Relaxed structures from a DFT study of ScCl3 adsorbed on Al/Sc-terminated Al3Sc(111) precovered with 5.2 C2H5 per nm²

They can include metastable forms and reference structures, such as a clean host or a free molecule. Learned potentials proposed many of the starting structures, and made any amorphous part.

A slab (Al48C12Cl3H30Sc17), relaxed in rev-vdW-DF2 with the first 32 atoms held:
110
Lattice="11.5808 0 0 -5.7904 10.0292 0 0 0 25" pbc="T T F"
Sc 0 0 6
Al 2.895 0 6
Sc 5.79 0 6
Al 8.686 0 6
Al -1.448 2.507 6
Al 1.448 2.507 6
Al 4.343 2.507 6
Al 7.238 2.507 6
Sc -2.895 5.015 6
Al 0 5.015 6
Sc 2.895 5.015 6
Al 5.79 5.015 6
Al -4.343 7.522 6
Al -1.448 7.522 6
Al 1.448 7.522 6
Al 4.343 7.522 6
Al 1.448 0.836 8.364
Al 4.343 0.836 8.364
Al 7.238 0.836 8.364
Al 10.133 0.836 8.364
Sc 0 3.343 8.364
Al 2.895 3.343 8.364
Sc 5.79 3.343 8.364
Al 8.686 3.343 8.364
Al -1.448 5.85 8.364
Al 1.448 5.85 8.364
Al 4.343 5.85 8.364
Al 7.238 5.85 8.364
Sc -2.895 8.358 8.364
Al 0 8.358 8.364
Sc 2.895 8.358 8.364
Al 5.79 8.358 8.364
Al 5.792 1.636 10.69
Sc 8.689 1.63 10.696
Al 4.325 4.199 10.71
Al 7.184 4.17 10.738
Sc -0.006 6.625 10.704
Al -2.888 6.674 10.69
Al -4.363 9.222 10.704
Al -0.023 1.632 10.754
Sc 2.896 1.674 10.812
Al -1.469 4.142 10.762
Al 1.401 4.116 10.833
Al 2.871 6.636 10.757
Sc 5.792 6.7 10.808
Al 4.306 9.143 10.794
Al -1.488 9.168 10.806
Al 1.441 9.151 10.801
Al 7.238 2.561 12.929
Al 4.528 2.623 12.954
Al -1.478 7.495 13.008
Al -4.174 7.678 12.967
Al -1.452 2.556 13.117
Sc 8.571 5.061 13.082
Al 1.481 7.489 13.08
Sc 5.773 0.015 13.189
Al 8.585 0.022 13.219
Sc 2.88 4.965 13.205
Sc 5.742 10.007 13.173
Al 1.415 2.537 13.28
Al 5.78 5.058 13.309
Al 4.302 7.581 13.272
Al 2.887 0.056 13.382
Al -0.129 5.084 13.437
C 7.604 0.389 15.071
H 6.593 0.853 15.126
C 2.248 3.273 15.128
C 6.865 5.08 15.124
C 5.16 8.398 15.097
C 4.014 0.017 15.182
H 0.534 0.272 15.24
H 7.963 5.289 15.211
H -0.836 9.439 15.165
H 8.23 1.264 15.33
H 3.779 4.851 15.312
H 2.984 2.498 15.39
H 2.091 5.469 15.378
H 5.994 7.741 15.38
H 4.318 1.023 15.524
C -0.57 5.204 15.546
H 10.355 0.44 15.567
H -1.63 4.874 15.582
H 6.445 5.999 15.566
H 4.268 7.997 15.615
H 1.328 2.995 15.677
C 2.745 4.615 15.665
C 5.419 9.785 15.671
H 7.122 3.014 15.806
H -1.01 7.299 15.821
H 2.156 8.358 15.791
H 0.08 4.372 15.884
H 5.476 3.631 16.015
H 0.716 6.895 15.984
H -3.061 8.435 15.974
C 6.541 3.909 16.063
C -0.303 6.551 16.203
C 1.936 9.364 16.186
C -2.631 9.402 16.289
H 2.324 0.032 16.564
H 5.67 9.75 16.743
H 2.807 4.647 16.764
H 1.005 9.28 16.77
H 2.734 9.629 16.896
H 6.775 4.163 17.109
H -2.047 9.221 17.207
H -0.38 6.629 17.317
Cl 9.762 2.43 17.393
Sc -1.122 4.609 17.822
Cl -2.906 5.946 18.463
Cl 0.875 4.629 18.993

A slab (Al48C12Cl3H30Sc17), relaxed in rev-vdW-DF2 with the first 32 atoms held:
110
Lattice="11.5808 0 0 -5.7904 10.0292 0 0 0 25" pbc="T T F"
Sc 0 0 6
Al 2.895 0 6
Sc 5.79 0 6
Al 8.686 0 6
Al -1.448 2.507 6
Al 1.448 2.507 6
Al 4.343 2.507 6
Al 7.238 2.507 6
Sc -2.895 5.015 6
Al 0 5.015 6
Sc 2.895 5.015 6
Al 5.79 5.015 6
Al -4.343 7.522 6
Al -1.448 7.522 6
Al 1.448 7.522 6
Al 4.343 7.522 6
Al 1.448 0.836 8.364
Al 4.343 0.836 8.364
Al 7.238 0.836 8.364
Al 10.133 0.836 8.364
Sc 0 3.343 8.364
Al 2.895 3.343 8.364
Sc 5.79 3.343 8.364
Al 8.686 3.343 8.364
Al -1.448 5.85 8.364
Al 1.448 5.85 8.364
Al 4.343 5.85 8.364
Al 7.238 5.85 8.364
Sc -2.895 8.358 8.364
Al 0 8.358 8.364
Sc 2.895 8.358 8.364
Al 5.79 8.358 8.364
Al 5.792 1.636 10.69
Sc 8.689 1.63 10.697
Al 4.326 4.199 10.71
Al 7.184 4.17 10.737
Sc -0.006 6.625 10.704
Al -2.888 6.674 10.69
Al -4.363 9.222 10.705
Al -0.023 1.632 10.754
Sc 2.896 1.674 10.812
Al -1.469 4.142 10.761
Al 1.401 4.116 10.833
Al 2.871 6.637 10.757
Sc 5.793 6.7 10.809
Al 4.306 9.142 10.795
Al -1.488 9.168 10.806
Al 1.442 9.151 10.801
Al 7.239 2.561 12.928
Al 4.529 2.624 12.953
Al -1.478 7.494 13.007
Al -4.174 7.678 12.968
Al -1.45 2.557 13.116
Sc 8.572 5.06 13.079
Al 1.481 7.49 13.079
Sc 5.772 0.015 13.189
Al 8.586 0.023 13.22
Sc 2.881 4.965 13.205
Sc 5.743 10.008 13.175
Al 1.416 2.536 13.28
Al 5.781 5.059 13.312
Al 4.303 7.58 13.272
Al 2.888 0.055 13.381
Al -0.129 5.085 13.439
C 7.609 0.392 15.072
H 6.593 0.847 15.123
C 2.25 3.274 15.129
C 6.871 5.078 15.125
C 5.151 8.396 15.099
C 4.018 0.016 15.18
H 0.558 0.246 15.242
H 7.973 5.268 15.207
H -0.834 9.435 15.162
H 8.226 1.273 15.332
H 3.778 4.855 15.31
H 2.988 2.5 15.39
H 2.089 5.469 15.378
H 5.976 7.73 15.387
H 10.377 0.455 15.54
H 4.325 1.021 15.52
C -0.564 5.205 15.548
H -1.623 4.874 15.583
H 6.467 6.004 15.569
H 4.252 8.011 15.615
H 1.33 2.993 15.677
C 2.744 4.616 15.665
C 5.426 9.783 15.666
H 7.089 3.003 15.796
H -1.004 7.301 15.818
H 2.129 8.358 15.794
H 0.088 4.375 15.887
H 5.463 3.661 16.036
H 0.721 6.895 15.993
H -3.06 8.439 15.976
C 6.535 3.912 16.065
C -0.299 6.552 16.205
C 1.946 9.37 16.19
C -2.626 9.404 16.29
H 2.332 0.037 16.568
H 5.657 9.756 16.742
H 2.808 4.648 16.764
H 1.031 9.314 16.802
H 2.771 9.618 16.874
H 6.794 4.157 17.108
H -2.04 9.221 17.206
H -0.385 6.632 17.319
Cl 9.768 2.431 17.387
Sc -1.118 4.609 17.822
Cl -2.904 5.944 18.464
Cl 0.879 4.63 18.993

A slab (Al48C12Cl3H30Sc17), relaxed in rev-vdW-DF2 with the first 32 atoms held:
110
Lattice="11.5808 0 0 -5.7904 10.0292 0 0 0 25" pbc="T T F"
Sc 0 0 6
Al 2.895 0 6
Sc 5.79 0 6
Al 8.686 0 6
Al -1.448 2.507 6
Al 1.448 2.507 6
Al 4.343 2.507 6
Al 7.238 2.507 6
Sc -2.895 5.015 6
Al 0 5.015 6
Sc 2.895 5.015 6
Al 5.79 5.015 6
Al -4.343 7.522 6
Al -1.448 7.522 6
Al 1.448 7.522 6
Al 4.343 7.522 6
Al 1.448 0.836 8.364
Al 4.343 0.836 8.364
Al 7.238 0.836 8.364
Al 10.133 0.836 8.364
Sc 0 3.343 8.364
Al 2.895 3.343 8.364
Sc 5.79 3.343 8.364
Al 8.686 3.343 8.364
Al -1.448 5.85 8.364
Al 1.448 5.85 8.364
Al 4.343 5.85 8.364
Al 7.238 5.85 8.364
Sc -2.895 8.358 8.364
Al 0 8.358 8.364
Sc 2.895 8.358 8.364
Al 5.79 8.358 8.364
Sc 8.667 1.644 10.703
Al 0.001 1.667 10.742
Sc 2.855 1.712 10.716
Al 7.205 4.155 10.748
Al -2.887 6.683 10.714
Sc 5.822 6.694 10.684
Al 5.777 1.664 10.761
Al -1.433 4.185 10.755
Al 1.444 4.205 10.754
Al 4.336 4.21 10.754
Al 2.864 6.659 10.805
Al -4.361 9.189 10.758
Al -1.421 9.203 10.76
Al 1.418 9.195 10.762
Al 4.337 9.212 10.756
Sc -0.009 6.688 10.861
Al -1.418 2.488 12.872
Al 4.333 2.569 12.947
Al 4.321 7.543 12.856
Al -2.895 10.002 12.866
Al 7.236 2.512 13.054
Al 5.804 5.042 13.063
Sc 8.68 4.986 13.149
Sc 0.001 0.008 13.231
Al -0.116 4.911 13.245
Al -1.589 7.668 13.181
Al 7.227 7.518 13.267
Al 1.554 7.582 13.265
Al 2.884 10.008 13.314
Sc 5.704 0.088 13.429
Al 1.313 2.573 13.356
Sc 2.912 5.028 13.441
H 1.484 0.312 14.934
H -2.214 4.021 14.935
C -1.55 4.929 14.982
C 9.652 0.19 15.146
H 10.709 0.543 15.149
C 1.541 1.412 15.073
H 2.64 1.541 15.135
H -2.25 5.805 15.083
H 3.177 6.526 15.061
C 2.083 6.735 15.13
C -0.83 8.015 15.067
C 6.576 8.136 15.146
H -0.326 7.043 15.158
H 0.037 8.696 15.196
H 5.926 9.023 15.239
H 1.601 5.755 15.33
Sc 5.754 3.346 15.44
H 5.068 6.602 15.624
H -4.057 8.468 15.588
H 3.896 9.202 15.565
H 8.926 2.161 15.775
Cl 5.396 0.985 15.891
Cl 3.51 4.075 15.981
C 8.971 1.127 16.145
C 5.949 7.09 16.069
H 0.01 4.049 16.218
H -2.312 9.139 16.237
H 7.937 0.823 16.348
C -0.789 4.796 16.295
H 6.665 6.294 16.307
C -1.742 8.201 16.283
H 2.087 8.622 16.288
C 0.942 1.734 16.449
H -0.133 1.949 16.419
H -2.457 7.369 16.385
C 1.96 7.542 16.438
H -0.325 5.742 16.603
H 1.445 2.605 16.89
H 0.979 7.401 16.909
H 5.627 7.538 17.026
H 1.086 0.89 17.146
H 9.502 1.149 17.113
Cl 7.245 3.954 17.148
H -1.471 4.487 17.105
H 2.716 7.209 17.168
H -1.156 8.236 17.218

A slab (Al48C12Cl3H30Sc17), relaxed in rev-vdW-DF2 with the first 32 atoms held:
110
Lattice="11.5808 0 0 -5.7904 10.0292 0 0 0 25" pbc="T T F"
Sc 0 0 6
Al 2.895 0 6
Sc 5.79 0 6
Al 8.686 0 6
Al -1.448 2.507 6
Al 1.448 2.507 6
Al 4.343 2.507 6
Al 7.238 2.507 6
Sc -2.895 5.015 6
Al 0 5.015 6
Sc 2.895 5.015 6
Al 5.79 5.015 6
Al -4.343 7.522 6
Al -1.448 7.522 6
Al 1.448 7.522 6
Al 4.343 7.522 6
Al 1.448 0.836 8.364
Al 4.343 0.836 8.364
Al 7.238 0.836 8.364
Al 10.133 0.836 8.364
Sc 0 3.343 8.364
Al 2.895 3.343 8.364
Sc 5.79 3.343 8.364
Al 8.686 3.343 8.364
Al -1.448 5.85 8.364
Al 1.448 5.85 8.364
Al 4.343 5.85 8.364
Al 7.238 5.85 8.364
Sc -2.895 8.358 8.364
Al 0 8.358 8.364
Sc 2.895 8.358 8.364
Al 5.79 8.358 8.364
Sc 2.872 1.654 10.662
Al 7.226 4.173 10.722
Al -2.868 6.664 10.74
Sc 0.016 6.657 10.722
Al 2.904 6.702 10.712
Al -1.399 9.167 10.694
Al -0.002 1.651 10.753
Al 5.776 1.668 10.755
Sc 8.671 1.67 10.817
Al -1.433 4.141 10.774
Al 1.468 4.191 10.764
Al 4.37 4.158 10.8
Sc 5.792 6.681 10.794
Al -4.332 9.143 10.763
Al 1.467 9.19 10.768
Al 4.365 9.224 10.768
Al -2.792 9.937 12.849
Al 1.492 7.619 13.017
Al 4.21 7.61 12.981
Al 4.265 2.446 13.059
Al 1.395 2.487 13.082
Al 7.05 2.559 13.054
Sc 8.696 4.994 13.149
Al -1.486 7.497 13.085
Sc 5.764 0.009 13.235
Sc 0.096 0.053 13.229
Al -1.451 2.626 13.162
Sc 2.916 5.048 13.159
Al -4.259 7.55 13.238
Al 0.096 5.085 13.258
Al 5.764 5.096 13.293
Al 8.738 0.031 13.462
C 1.372 1.323 14.912
H 2.053 0.457 15.023
C 9.467 3.511 15.036
C 1.052 5.116 15.149
C 6.558 8.17 15.059
H 2.046 2.151 15.199
H 3.921 4.219 15.185
C 4.898 4.757 15.235
H 7.721 4.84 15.238
H 2.166 5.211 15.212
H -2.277 5.708 15.226
H 5.86 7.331 15.197
H 5.87 9.031 15.192
H 5.693 3.976 15.311
H 8.889 2.656 15.413
C 8.45 0.033 15.507
H -1.119 3.466 15.498
H 10.874 0.892 15.581
H 0.877 4.118 15.583
C 8.789 4.772 15.554
H 7.392 0.231 15.696
H 0.567 7.194 15.707
H 2.744 7.896 15.813
Cl -0.756 9.761 15.778
H 8.965 0.918 15.907
C 0.268 1.245 15.971
Sc 4.9 2.127 16.09
C 0.513 6.177 16.124
C -4.034 8.179 16.232
H -3.313 9.007 16.185
H -3.438 7.256 16.257
C 3.077 8.829 16.298
H 0.071 2.232 16.412
H -0.538 5.986 16.378
H 4.334 6.529 16.384
H 4.17 8.762 16.411
C 4.935 5.618 16.498
H 8.756 4.817 16.652
H 0.551 0.578 16.799
H 5.962 5.913 16.756
H 1.082 6.174 17.069
H -4.561 8.253 17.199
Cl 6.814 2.615 17.317
H 2.644 8.842 17.314
H 4.534 5.064 17.361
Cl 3.109 2.575 17.511

A slab (Al48C12Cl3H30Sc17), relaxed in rev-vdW-DF2 with the first 32 atoms held:
110
Lattice="11.5808 0 0 -5.7904 10.0292 0 0 0 25" pbc="T T F"
Sc 0 0 6
Al 2.895 0 6
Sc 5.79 0 6
Al 8.686 0 6
Al -1.448 2.507 6
Al 1.448 2.507 6
Al 4.343 2.507 6
Al 7.238 2.507 6
Sc -2.895 5.015 6
Al 0 5.015 6
Sc 2.895 5.015 6
Al 5.79 5.015 6
Al -4.343 7.522 6
Al -1.448 7.522 6
Al 1.448 7.522 6
Al 4.343 7.522 6
Al 1.448 0.836 8.364
Al 4.343 0.836 8.364
Al 7.238 0.836 8.364
Al 10.133 0.836 8.364
Sc 0 3.343 8.364
Al 2.895 3.343 8.364
Sc 5.79 3.343 8.364
Al 8.686 3.343 8.364
Al -1.448 5.85 8.364
Al 1.448 5.85 8.364
Al 4.343 5.85 8.364
Al 7.238 5.85 8.364
Sc -2.895 8.358 8.364
Al 0 8.358 8.364
Sc 2.895 8.358 8.364
Al 5.79 8.358 8.364
Sc 8.67 1.643 10.706
Al 0.004 1.655 10.734
Sc 2.86 1.721 10.714
Al -1.437 4.174 10.746
Al 4.337 4.214 10.75
Al 7.207 4.159 10.741
Al -2.892 6.693 10.721
Sc 5.81 6.703 10.691
Al -4.387 9.195 10.724
Al 5.784 1.665 10.772
Al 1.444 4.204 10.755
Al 2.865 6.673 10.798
Al -1.397 9.197 10.758
Al 1.415 9.197 10.763
Al 4.314 9.195 10.798
Sc -0.012 6.677 10.86
Al -2.893 9.97 12.787
Al -1.397 2.466 12.865
Al 4.357 2.574 12.949
Al 4.307 7.51 12.935
Al 5.82 5.054 13.043
Al 7.247 2.508 13.057
Sc 8.686 4.976 13.123
Al -0.115 4.871 13.229
Al -4.329 7.523 13.243
Al -1.549 7.586 13.229
Al 1.576 7.593 13.243
Sc -5.761 10.017 13.237
Al 2.898 10.014 13.348
Al 1.326 2.56 13.397
Sc 2.921 5.027 13.41
Sc 5.715 0.125 13.492
H 1.762 0.323 14.913
H 9.244 4.006 14.858
H 2.814 1.663 15.047
C -1.528 4.789 14.953
H 10.765 0.616 15.124
C 1.735 1.414 15.108
C 1.471 6.683 15.091
C 6.687 8.188 15.141
C -1.24 8.349 15.146
H -1.844 9.278 15.139
C 9.724 0.211 15.156
H 1.704 5.604 15.21
H -2.064 5.738 15.188
H 0.376 6.668 15.188
H -0.185 8.688 15.255
H 6.133 9.134 15.275
Sc 5.777 3.427 15.439
H 5.061 6.78 15.584
H -3.906 8.426 15.569
H 4.014 9.226 15.576
H 8.848 2.127 15.781
Cl 3.563 4.312 15.939
Cl 5.524 1.093 16.006
H -0.395 3.286 15.99
C 5.982 7.176 16.042
C 9.027 1.117 16.174
C -0.767 4.301 16.176
H 6.629 6.317 16.254
C 2.069 7.414 16.298
H 3.166 7.382 16.288
H 1.766 8.473 16.32
H 0.099 4.926 16.431
H 8.049 0.714 16.461
H -2.565 7.247 16.533
C -1.558 7.689 16.502
C 1.301 1.608 16.564
H 0.245 1.362 16.744
H -0.847 6.895 16.763
H 1.471 2.64 16.896
H 5.701 7.621 17.014
H 9.621 1.227 17.099
Cl 7.292 4.059 17.117
H -1.433 4.263 17.054
H 1.901 0.956 17.223
H 1.743 6.958 17.249
H -1.505 8.444 17.305
